RbSc(SeO3)2 (P63mc) | HSE | formation energy -1.79 eV atom⁻¹